Formula, Symmetry, Method, Modulus of rigidity (G) [GPa], Modulus of elasticity in tension [GPa]
Ru-Zn compound Ru3Zn, Pbcm, r2SCAN meta-GGA, 102, 269
CaCdHfO6Pb, R3, r2SCAN meta-GGA, 51, 135
Mn-Fe-Ni-Al compound Mn2FeNiAl4, C2/m, r2SCAN meta-GGA, 76, 189
CuBi2Sb2 (copper bismuth antimonide), R-3m, r2SCAN+D4, 11, 29
In7Cl9, Pa-3, r2SCAN+rVV10, 9, 23
Sc-Ga compound ScGa2, Imma, r2SCAN meta-GGA, 55, 137
Fe-Rh-Ga compound Fe12Rh16Ga3, Fm-3m, r2SCAN meta-GGA, 98, 254
F12KrNb2, P-1, r2SCAN+rVV10, 8, 21
Ti-Rh-Ga compound Ti6RhGa, P4/mmm, r2SCAN meta-GGA, 61, 158
Ba2Zr6N9, P-31m, r2SCAN meta-GGA, 88, 222
CeGe2N4Na, I-4, r2SCAN meta-GGA, 63, 161
MgCd3O4 (magnesium cadmium oxide), Pmn21, r2SCAN meta-GGA, 23, 64